Simulation summary

r2SCAN+D3(BJ)-ATM run on Zn6S5Te(100) surface (C2), 17.4 Å thick finished: IP = 5.9 eV
PBEsol run on Cd5SSe3Te(11-20) surface (R3m), 6.5 Å thick finished: IP = 5.6 eV
r2SCAN run on zincblende cadmium(II) sulfide, Cd-site Gd (Gd_{Cd}), 1 in every 16 substituted (remark: doubtful) finished: total magnetization of the cell = 6.963 μB, largest local spin magnetic moment μ_spin = 6.732 μB
optB86b-vdW run on HfS2Cl2 (C2/m), 2D slab, N = 2 layers finished: conduction band minimum below the vacuum level = 4.4 eV
HSE06 run on In7P6As (Cm), P-site Sb (Sb_{P}) (site 6 of 6), x_Sb = 16.7% finished: calculated largest Eg near the Fermi energy = 0.648 eV, calculated energy gap between occupied and unoccupied states = 0.648 eV
GW (G0W0 from r2SCAN) run on BiTaO4 (Pnc2), Ga substituting for Bi, 1 in 4 finished: calculated largest Eg near the Fermi energy = 4.466 eV, calculated energy gap between occupied and unoccupied states = 4.466 eV; vs measured: undoped BiTaO4 (phase not stated): band gap 2.7 eV
PBEsol run on Pb2AlHf5(101) surface (I4/mcm), 9.8 Å thick finished: surface energy σ = 1.7 J/m²
PBEsol+DMFT run on hexagonal GaMn3, Ga-site Fe (Fe_{Ga}), 1 in every 6 substituted (remark: not the ground state) finished: maximum long-time d-shell magnetic moment in the paramagnetic phase = 3.411 μB, highest instantaneous on-site magnetic moment of the d electrons = 3.602 μB
AM05 run on Bi4In8SeS3 (C222) finished: electronic density of states near the Fermi level (within about 0.4 eV) = 0.322 states/eV per atom
PBEsol run on CaYRh4Sn2 (P-6m2) finished: E_form = -0.6 eV atom⁻¹
PET-OMAD-S (machine-learned potential) run on Cd8Mg2S6TeSe3 (Pm) finished: arithmetic mean of the Voigt and Reuss shear moduli = 15.01 GPa, Young's modulus (Voigt–Reuss–Hill average) = 41.17 GPa, maximum phonon frequency at Γ (simulation cell) = 315.9 cm⁻¹, energy of mixing ΔE_mix (reference states: MgCd4S3Se2 and MgCd4S3Te2, both in space group R3m) = 4.916 meV/atom, Poisson's ratio (Voigt–Reuss–Hill average) = 0.371, polycrystalline longitudinal elastic wave velocity vl = 3.924 km/s
PET-MAD-S 1.6 (machine-learned potential) run on AlAgY (P-62m) finished: C44 = 52.08 GPa, Poisson's ratio (Voigt–Reuss–Hill average) = 0.275, polycrystalline longitudinal elastic wave velocity vl = 4.697 km/s, shear sound speed (polycrystalline) = 2.618 km/s, ΘD (elastic) = 312.6 K
optB86b-vdW run on MnAl (manganese aluminum) (Pm-3m), Mn-site Au (Au_{Mn}), 1 in every 16 substituted finished: electronic density of states near the Fermi level (within about 0.4 eV) = 1.127 states/eV per atom, spin polarisation near the Fermi level = -50.44 %
MACE-MPA-0 (machine-learned potential) run on Y2Ni2AlGa3 (Cm) finished: E_form = -0.7 eV atom⁻¹
r2SCAN run on Ga3NiSr(100) surface (I4mm), 4.3 Å thick finished: surface energy σ = 1.0 J/m²
r2SCAN+rVV10 run on In4AlAs4Sb (I-4m2), neutral In-on-As antisite (next to 4 In), 30-atom cell, from the pure elements finished: defect formation energy = 2.4 eV